[r²SCAN] low-density amorphous structure of InGaZnO4 at 4.75 grams per cubic centimetre, O atom (bonded to 2 In and 1 Zn; 3.17 Å from the defect) at interstitial H (charge -1; as H on metal; nearest metals In at 1.7 Å, Zn at 3.2 Å, Ga at 3.4 Å, Ga at 3.7 Å and Zn at 3.8 Å) (remark: such values missed their lab check; a learned potential made the glass; usually not the lowest form at this charge): ¹⁷O C_Q = 5.14 MHz, electric field gradient asymmetry parameter = 0.64